Task: estimate the HSE06 ΔSCF on r2SCAN+rVV10 geometries result for a C atom (in C6H14NSi; bonded to 2 H, N and C; one of 2 alike) of the adsorbed product of the step O-H* + SiMe3(NC4H8) → O-SiMe2(NC4H8)* + CH4 on low-cristobalite SiO2 (101) facet terminated by single silanols at 4.9/nm² (coverage 0.61 per nm²) (remark: not checked against measurements; the product may have lower forms).
Answer: core-level C 1s binding-energy shift (relative to C bonded to 2 H, N and C in gaseous SiMe3(NC4H8)) 0.10 eV

Q: What does HSE06 ΔSCF on r2SCAN+rVV10 geometries give for a C atom (in CH3; bonded to 3 H, and to Si of the surface) of reacted AlMe2(OiPr) (split into C4H10AlFO (with F from the slab, on F) and CH3 (on Si)) on β-Si3N4(0001) with 6.0 F and 6.0 NH per nm² (coverage 0.67 per nm²) (remark: not checked against measurements; other products may be lower)?
A: The core-level C 1s binding-energy shift (relative to C bonded to 3 H and Al in gaseous AlMe2(OiPr)) is -0.33 eV.

Q: What does PBEsol ΔSCF on r2SCAN+rVV10 geometries give for a C atom (bonded to 3 H and Si; one of 3 alike) of intact adsorbed SiMe3(NMe2) on hydroxylated monoclinic ZrO2(-111) surface (4.5 bridging OH/nm²) (coverage 0.75 per nm²) (remark: not checked against measurements; a bond of the surface opens)?
A: The core-level C 1s binding-energy shift (relative to C bonded to 3 H and Si in gaseous SiMe3(NMe2)) is -0.57 eV.

Task: estimate the r2SCAN ΔSCF on r2SCAN+rVV10 geometries result for a C atom (bonded to 3 H and Ga; C-Ga 2.01 Å) of intact adsorbed GaMe3 on clean amorphous InGaZnO4 surface (coverage 0.86 per nm²) (remark: not checked against measurements; one small patch, and a learned potential made the glass; at best metastable, as a reacted form is lower).
Answer: core-level C 1s binding-energy shift (relative to C bonded to 3 H and Ga in gaseous GaMe3) -0.30 eV, initial-state part of the C 1s shift (relative to C bonded to 3 H and Ga in gaseous GaMe3) 0.95 eV and final-state (screening) part of the C 1s shift (relative to C bonded to 3 H and Ga in gaseous GaMe3) -1.25 eV

Task: estimate the r2SCAN ΔSCF on r2SCAN+rVV10 geometries result for a C atom (in C3H5O2; bonded to 3 H and C) of reacted EtCOOH (split into C3H5O2 (on Hf) and H (on O)) on monoclinic HfO2(-111) hydroxylated to 2.3 bridged and 2.3 terminal OH groups/nm² (coverage 0.76 per nm²) (remark: not checked against measurements; other products may be lower).
Answer: core-level C 1s binding-energy shift (relative to C bonded to 3 H and C in gaseous EtCOOH) -0.62 eV, initial-state part of the C 1s shift (relative to C bonded to 3 H and C in gaseous EtCOOH) 0.44 eV and final-state (screening) part of the C 1s shift (relative to C bonded to 3 H and C in gaseous EtCOOH) -1.06 eV

Task: estimate the HSE06 ΔSCF result for a C atom (bonded to 1 C at 1.65 Å and 3 Si at 1.92 to 1.93 Å; bonded to the added C; 6.3 Å into the 4H-SiC from the interface at the Si face (0001) of 4H-SiC) at C on Si's site (charge 0; 5.8 Å into the 4H-SiC from the interface at the Si face (0001) of 4H-SiC) in a stack of nitrided SiO2 film on the polar 4H-SiC surfaces (remark: atoms' shifts narrowly missed their lab check; one small model of the interface).
Answer: core-level C 1s binding-energy shift (relative to the mean line inside the 4H-SiC without the defect) 0.67 eV

Q: What does PBEsol ΔSCF on r2SCAN+rVV10 geometries give for a C atom (bonded to H, N and 2 C; one of 2 alike) of intact adsorbed SiH3(NiPr2) on NiSi(010) (clean surface, Pnma indexing, b = shortest axis) (coverage 0.89 per nm²) (remark: not checked against measurements; the thin slab distorts; the surface is metastable, as it has a lower form)?
A: The core-level C 1s binding-energy shift (relative to C bonded to H, N and 2 C in gaseous SiH3(NiPr2), after adding the adsorbate-free surface's work function) is -0.51 eV.

Task: estimate the PBEsol ΔSCF on r2SCAN+rVV10 geometries result for a C atom (bonded to H and 2 C, and to Ru of the surface; one of 4 alike) of intact adsorbed HfCp(NMe2)3 on bare RuAl(110) (coverage 1.00 per nm²) (remark: not checked against measurements; partly dissociated, with a bond stretched by over 18%; at best metastable, as a reacted form is lower).
Answer: core-level C 1s binding-energy shift (relative to C bonded to H, 2 C and Hf in gaseous HfCp(NMe2)3, after adding the adsorbate-free surface's work function) -1.18 eV

Q: What does r2SCAN ΔSCF on r2SCAN+rVV10 geometries give for a C atom (in CH; bonded to H, and to 3 Ir of the surface) of reacted CH2 (split into CH (on Ir) and H (on Ir)) on pristine iridium (111) substrate (coverage 0.98 per nm²) (remark: not checked against measurements; other products may be lower)?
A: The core-level C 1s binding-energy shift (relative to C bonded to 4 H in gaseous CH4, after adding the adsorbate-free surface's work function) is -1.59 eV, the initial-state part of the C 1s shift (relative to C bonded to 4 H in gaseous CH4, after adding the adsorbate-free surface's work function) is 3.33 eV and the final-state (screening) part of the C 1s shift (relative to C bonded to 4 H in gaseous CH4, after adding the adsorbate-free surface's work function) is -4.92 eV.

Q: What does RPBE ΔSCF on r2SCAN+rVV10 geometries give for a C atom (bonded to 3 C and Ru; C-C 1.41 to 1.50 Å, C-Ru 2.20 Å; one of 2 alike) of intact adsorbed (2,4-dimethylpentadienyl)(ethylcyclopentadienyl)ruthenium on pristine molybdenum (110) substrate (coverage 0.89 per nm²) (remark: not checked against measurements; partly dissociated, with a bond stretched by over 18%)?
A: The core-level C 1s binding-energy shift (relative to C bonded to 3 C and Ru in gaseous Ru(EtCp)(dmpd), 1.43, 1.43, 1.51 and 2.15 Å from its heavy neighbours, after adding the adsorbate-free surface's work function) is -0.84 eV.

Task: estimate the PBEsol ΔSCF on r2SCAN+rVV10 geometries result for a C atom (bonded to O and 2 C) of intact adsorbed hexafluoroacetylacetone (enol) on clean (100)-oriented TiN surface (coverage 0.86 per nm²) (remark: not checked against measurements; at best metastable, as a reacted form is lower).
Answer: core-level C 1s binding-energy shift (relative to C bonded to O and 2 C in gaseous Hhfac, 1.23, 1.43 and 1.54 Å from its heavy neighbours, after adding the adsorbate-free surface's work function) -5.17 eV

Q: What does PBEsol ΔSCF on r2SCAN+rVV10 geometries give for a C atom (bonded to 3 H and Pt) of intact adsorbed Pt(MeCp)Me3 on pristine ruthenium (0001) substrate (coverage 0.99 per nm²) (remark: not checked against measurements; partly dissociated, with a bond stretched by over 18%; at best metastable, as a reacted form is lower; a charge-transfer final state, so the main line may lie higher)?
A: The core-level C 1s binding-energy shift (relative to C bonded to 3 H and Pt in gaseous Pt(MeCp)Me3, after adding the adsorbate-free surface's work function) is -0.36 eV.